Simulation summary

[transition-state theory on rev-vdW-DF2//r2SCAN+rVV10 (no better than guessing on published processes)] pristine Ir(111) compared to a-SiO2 with a surface OH density of 4.1 per nm², initial uptake of tricarbonyl(trimethylenemethane)ruthenium with no inhibitor, under 10 Pa of precursor (remark: this method missed its lab check on sticking probabilities; first steps on ideal surfaces, not a film's selectivity; one patch of a glass that a learned potential made; the reference surface relaxed to a lower form; the slab has a lower form; this approach missed its lab check on selectivity; uptake on Ir(111) may be too high): log10 of the ratio of the uptake rate on Ir(111) to that on SiO2 at 150 °C = 8.7